DFT results

formula  symmetry  functional  remark  result
pyrochlore Lu<sub>2</sub>Pt<sub>2</sub>O<sub>7</sub>  -  DFT (r2SCAN)  -  hole mass (harmonic mean over directions) 1.416 m_e; median energy of the optical transitions 5.770 eV
InTaP₂O₈  C2/m, No. 12  mBJ  doubtful  hole mass (harmonic mean over directions) 3.457 m_e